First-principles data

1. OsSi in Pm-3m, 0.2 at.% excess Si: RPBE + dilute-defect thermodynamics (remark: the same calculation in r2SCAN missed its lab check on diffusion in compounds; uses lower magnetic states in which it wasn't relaxed) effective activation energy for diffusion via the Os antisite-vacancy pair at 300 °C (formation + migration) 8.95 eV